Computed values

Mg3Nb6O11(0001) surface (space group P-3m1) by band alignment in G0W0 (on r2SCAN's bands) -> G0W0 ionization potential 4.06 eV, EA (G0W0, most stable surface) 2.86 eV
GaAl3N4(10-10) surface (space group P63mc), against: CdTe by band alignment in G0W0 (on r2SCAN's bands) -> G0W0 ionization potential 7.46 eV, E_vac − E_CBM (G_0W_0) 2.08 eV, G0W0 conduction band offset relative to CdTe for the most stable surface 2.41 eV, VBO for holes coming from CdTe (G₀W₀, most stable face) 1.17 eV, limiting energy barrier from CdTe calculated with one-shot GW 1.17 eV
Cd5H2F12(001) surface (space group C2/m) by band alignment in G0W0 (on r2SCAN's bands) -> G0W0 ionization potential 11.80 eV, E_vac − E_CBM (G_0W_0) 4.98 eV
GaV(P2O7)2(001) surface (space group P21) by band alignment in G0W0 (on r2SCAN's bands) -> G0W0 ionization potential 10.66 eV, EA (G0W0, most stable surface) 7.37 eV
Ca4Bi9CdSbO30 (space group P3), (0001) surface by band alignment in G0W0 (on r2SCAN's bands) -> G0W0 ionization potential 9.10 eV, E_vac − E_CBM (G_0W_0) 6.39 eV
Cs2Ba2SrO4 (space group C2/m), (110) surface by band alignment in G0W0 (on r2SCAN's bands) (remark: the crystal distorts in a learned potential) -> G0W0 ionization potential 3.12 eV, EA (G0W0, most stable surface) 0.32 eV
AlGeAsO6(010) surface (space group Pmn21) by band alignment in G0W0 (on r2SCAN's bands) -> G0W0 ionization potential 9.83 eV, EA (G0W0, most stable surface) 5.65 eV
In5O5(OH)Cl4(001) surface (space group P21/m) by band alignment in G0W0 (on r2SCAN's bands) -> G0W0 ionization potential 9.09 eV, EA (G0W0, most stable surface) 5.36 eV